DFT results

* CHCCCHO(a) → CCCHO(a) + CH(a) on the molybdenum (110) surface: harmonic transition-state theory on RPBE//rev-vdW-DF2 log10 of the forward rate constant in s⁻¹ at 200 °C 5.6, log10 of the forward rate constant in s⁻¹ at 300 °C 6.9, log10 of the forward rate constant in s⁻¹ at 400 °C 7.8, log10 of the reverse rate coefficient in s⁻¹ per surface site at 300 °C, for unit coverages of the reacting species 2.0
* a-SiO2 with OH coverage of 4.1 nm⁻², surface Si atom (bonded to 3 O, and to C of the adsorbate; 0.9 Å below the adsorbate-free surface's top heavy atom) beside reacted AlMe3 (split into C2H6Al (on O) and CH3 (on Si)), coverage 0.69 × 10¹⁴ cm⁻²: r2SCAN ΔSCF on r2SCAN+rVV10 geometries (remark: its lab check passed, but had no case like this; one small patch, and a learned potential made the glass; the surface is metastable, as it has a lower form; other products may be lower) Si 2p3/2 core-electron binding energy (CEBE) from the adsorbate-free substrate's vacuum level on a scale anchored to one measured line 108.87 eV, ΔE_B(Si 2p3/2) relative to the substrate line 0.01 eV, initial-state term of ΔE_B(Si 2p3/2) relative to the substrate line 0.00 eV, final-state (screening) contribution to the Si 2p3/2 binding energy shift from the substrate line 0.01 eV
* reaction Rh(acac)3* → Rh(CH3C(O)CHC(CH2)O)(acac)2* + H* on Rh(111) precovered with 7.6 H per nm², 1.57 nm² cell, acac: acetylacetonate: harmonic transition-state theory on r2SCAN+rVV10//rev-vdW-DF2 (remark: the same calculation in rev-vdW-DF2 missed its lab check on clean surfaces' barriers; any barrier to entering the layer is left out; the slab's lower magnetic state isn't used; may be too fast, as any rise to the separated fragments isn't counted) log10 of the reactive sticking coefficient at 300 °C, neglecting site blocking by the layer 0.0
* GaInO4Zn (space group P2/m), V(In), ordered-cation cell, In site, coordination number 6 (O), d_avg = 2.19 Å, M = 1 μB (q = -2), M = 0 μB (q = -3): HSE06 + one-dimensional multiphonon theory (remark: the carrier changes its orbital on the way; from an extrapolated curve; near or past the s-wave limit, so it only shows fast capture; such values missed their lab check badly, and real capture can be far faster) hole capture cross section by direct multiphonon emission at room temperature for the defect in charge state -3 7.6e-14 cm², hole capture cross section by direct multiphonon emission at 150 K for the defect in charge state -3 1e-13 cm², hole capture cross section by direct multiphonon emission at 450 K for the defect in charge state -3 6.9e-14 cm², direct multiphonon rate coefficient for hole capture at room temperature into the defect with initial charge q = -3 6.2e-07 cm³/s, E_a(σ_p) near 300 K, q = -3 before capture -0.01 eV
* H/Si(111) (1 ML, on-top sites), ordered monolayer of the alkyne C12H5F17 (Si-H* + R-C≡CH → Si-CH=CHR*, R = 1H,1H,2H,2H-perfluorodecyl): BEEF-vdW on rev-vdW-DF2 geometries (remark: this kind of calculation missed its lab check) packing density with the lowest energy per molecule among 2.23, 2.61 and 3.13 3.13 molecules/nm²
* AlCo (space group Pm-3m), O(i) diffusion: r2SCAN + harmonic transition-state theory (remark: not checked against measurements; run without spin, though r2SCAN would give the crystal moments; the barrier differs much at the rougher settings that chose the path; most of the impurity would be trapped at vacancies, so a measured diffusivity would be lower) log10 of the diffusion coefficient in m²/s at 100 °C -13.3, log10 of the diffusion coefficient in m²/s at 400 °C -10.6, log10 of the diffusion coefficient in m²/s at 800 °C -9.4, diffusion activation energy Q (from the slope of the Arrhenius plot at 400 °C) 0.45 eV, log₁₀[D₀/(m² s⁻¹)] at 400 °C -7.3
* Ge-Ge scission by NH2O⁻(aq) (Ge model cluster: Ge(GeH3)(OH)2-GeH3), 3 added explicit waters, c(etchant) = 1 mol/L, along the associative path: ωB97M-V/SMD//B3LYP-D4 (remark: this method missed its lab check; the change with temperature is unreliable; ωB97M-V's barriers for Ge and SiGe are far above those from measured etch rates) activation free energy at 80 °C (largest rise from the reactants or any earlier minimum) 80.0 kJ mol⁻¹, log10 of the per-bond transition state theory rate in s⁻¹ at 80 °C in 1 M etchant 1.0
* monoclinic (P21/c) HfO2 with La on 6.25% of the cation sites and Nb on 6.25% of the cation sites, stress-free, one quasi-random Hf28La2Nb2O64 cell: r2SCAN+rVV10 (remark: not checked against measurements) ΔE relative to the polar Pca2_1 phase -22.5 meV per formula unit
* amorphous InGaZnO_x (In/Ga/Zn molar ratio 4/2/3), Zn atom (bonded to 4 O at 1.93 to 2.02 Å), quenched structure 3, no defects: r2SCAN with semicore states (remark: such values missed their lab check; a learned potential made the glass) ⁶⁷Zn quadrupolar coupling constant C_Q 35.7 MHz
* β-Si3N4(0001) with 6.0 Si-H and 6.0 NH per nm²: r2SCAN+rVV10 (remark: a thin slab's edges, which may be those of its other face) E_V relative to E_vac -5.17 eV
* gas-phase dissociative ionization e⁻ + Rh(iPr-amd) → Rh⁺ + iPr-amd + 2 e⁻, iPr-amd: N,N'-diisopropylacetamidinato: r2SCAN-D4//ωB97X-D3(BJ) (remark: not checked against measurements; a ground state's spin is unsure; an atom's spin-orbit lowering may be too small) thermodynamic energy threshold E_thr at 0 K 10.69 eV
* amorphous HfO2 with 6.7×10¹⁴ OH/cm², reaction O-H* + Hf(MeCp)2Me(OMe) → O-Hf(MeCp)2(OMe)* + CH4 (Hf(MeCp)2Me(OMe) = methoxo(methyl)bis(methylcyclopentadienyl)hafnium) at a full inhibitor layer of butanethiol (bound by BuSH + OH* → C4H9S* + H2O; 3.3 per nm²), supercell area of 1.19 nm²: optB88-vdW//r2SCAN+rVV10 (remark: not checked against measurements; a surface atom is drawn up, over an unknown barrier; one patch of a glass that a learned potential made) reaction energy before product desorption, relative to the separated reactants -0.92 eV